Computed values

A neutral Ge vacancy in HfGeO4 (I41/a) (24-atom cell) was studied in PBE (remark: doubtful), where its net spin magnetic moment per cell equals 4 μ_B.